crystal & case & functional & remark & result \\
\hline
amorphous In-Ga-Zn-O (In:Ga:Zn = 2:1:2) & Zn atom (bonded to 4 O at 1.91 to 2.07 Å), defect-free, melt-quenched sample 2 & r²SCAN with semicore states & such values missed their lab check; a learned potential made the glass; the sign means little, as η is near 1 & ⁶⁷Zn quadrupole coupling constant (C_Q) -19.0 MHz \\
a-InGaZnO4 (cooling rate 3 K/ps) & Zn atom (bonded to 4 O; 2.86 Å from the defect) at interstitial H (charge +1; as a hydroxyl; nearest metals Zn at 2.5 Å, In at 2.6 Å, Ga at 2.9 Å, Zn at 2.9 Å and Zn at 3.1 Å) & DFT (r2SCAN) & such values missed their lab check; a learned potential made the glass; includes a lasting rearrangement of the glass; the sign means little, as η is near 1 & ⁶⁷Zn quadrupole coupling constant (C_Q) 41.8 MHz; EFG asymmetry parameter η 0.92 \\